First-principles data

When Y2MgAu3Zn4 (space group P-4m2) is calculated with DFT (r2SCAN), the plasma frequency is 5.81 eV, the rms Fermi velocity is 7.47 ×10⁵ m/s, the resistivity times mean free path is 11.3 ×10⁻¹⁶ Ω m², the lowest plasma frequency is 4.86 eV, the highest plasma frequency is 6.23 eV and the resistivity times mean free path along best axis is 9.77 ×10⁻¹⁶ Ω m².
When Au₄Y₅La (space group P4/mmm, #123) is calculated with DFT (r2SCAN), the states at Fermi level with spin-orbit coupling is 0.76 per eV per atom.
We ran DFT (r2SCAN) on CaYSc2 (space group P4mm) and found that its colour CIELAB (L*) is 79, its colour CIELAB (a*) is -1, its colour CIELAB (b*) is 7 and its colour CIELAB (C*) is 7.
When Rb3Ca2BiO6 (space group C2/m) is calculated with DFT (r2SCAN), the field gradient Vzz (Ca) is 3.52 ×10²¹ V/m², the field gradient's asymmetry (Ca) is 0.07, the quadrupole coupling size (Ca) is 3.47 MHz, the highest NQR line (Ca) is 0.743 MHz, the field gradient Vzz (Bi) is 7.17 ×10²¹ V/m² and the field gradient's asymmetry (Bi) is 0.15.